Simulation summary

Ba2PtAu2 [P-3m1] by DFT-PBE → volume 34 Å³/atom
Co9Ni4H3 [R-3m] by DFT-r2SCAN → formation energy 0.0 eV/atom
strontium tungstate [Cmcm] by DFT-PBE → calculated least direct gap 4.67 eV
ThNi8BeSi4 [I4/mcm] by PBEsol, quasi-harmonic to first order → mean linear thermal expansion at 300 K by PBEsol 10.0 10⁻⁶/K, mean linear thermal expansion from 300 to 1000 K by PBEsol 11.0 10⁻⁶/K, mean Grüneisen parameter at 300 K by PBEsol 1.90, thermal pressure coefficient at 300 K by PBEsol 5.91 MPa/K
CsLi2Ba2MgF9 [P63/mmc], compare: mixture by DFT-PBE → volume in PBE 14.23 Å³ per atom, formation energy in PBE -3.369 eV per atom
SiH3I [P21/c] by r²SCAN+D3 → lattice energy 44.7 kJ/mol
cubic lanthanum dihydride by DFT-r2SCAN → density 5.15 g/cm³, energy above competing phases -17 meV/atom, cohesive energy 3.60 eV/atom, states at Fermi level 0.30 per eV per atom; vs experiment: density = 5.14 g/cm³ (fcc)
Li2NiFeO4 [P21] by DFT-r2SCAN → calculated least direct gap 1.38 eV